Simulation summary

## Ag4Cu3Al (Pmm2), +1% biaxial strain in the (100) plane
LDA results
density of states within about 0.2 eV of the Fermi level: 0.290 states/eV per atom
energy relative to the unstrained cell: 1.532 meV/atom
mean in-plane stress, positive in tension: 1.845 GPa